a-InGaZnO (In:Ga:Zn = 3:1:1), In atom (bonded to 4 O; to 5 O without the defect; 2.74 Å from the defect) at an O vacancy (charge +2; the missing O was bonded to 2 In, 1 Ga and 1 Zn; nearest metals Zn at 2.3 Å, In at 2.5 Å, In at 2.7 Å, Ga at 2.9 Å and In at 3.1 Å)
functional: DFT-r2SCAN
remark: not checked against measurements; a learned potential made the glass; without the cell's charged background, about 0.2 eV higher per unit of positive charge; with the core hole its sign may differ
ΔEB(In 1s, initial state) with respect to the pristine-film In average: 0.27 eV
In 1s binding energy shift without final-state effects, relative to the same atom in the absence of the defect: 0.03 eV